DFT results

With optB86b-vdW, we obtain for a bilayer of boron phosphide on WSSe (S-W-Se from the bottom) sliding from AbA Bc to AbA Ca stacking (sites lettered from the bottom, anions in capitals, strained to a common lattice) (remark: not checked against measurements; only one of the two stackings is stable, so it can't switch) a change in the electrostatic potential step (vacuum above minus below) of 41.3 mV and a switchable 2D polarization (half the magnitude of the change in the vertical dipole per area) of 0.183 pC/m.
With HSE06-D3(BJ) on r2SCAN+rVV10 geometries, we obtain for a bilayer of MoSiGeN4 (N-Si-N-Mo-N-Ge-N from the bottom) sliding from AbBcBbA BcCaCcB to AbBcBbA CaAbAaC stacking (sites lettered from the bottom, anions in capitals) (remark: not checked against measurements) a change in the electrostatic potential step (vacuum above minus below) of -239.7 mV and a switchable 2D polarization (half the magnitude of the change in the vertical dipole per area) of 1.061 pC/m.
Calculations on a parallel bilayer of H-WTe2 on ZrS2 sliding from AbC AbA to AbC BcB stacking (sites lettered from the bottom, anions in capitals, strained to a common lattice) with optB86b-vdW (remark: not checked against measurements; rough, as the gap is nearly or fully closed) yield a change in the electrostatic potential step (vacuum above minus below) of -66.8 mV and a switchable 2D polarization (half the magnitude of the change in the vertical dipole per area) of 0.296 pC/m.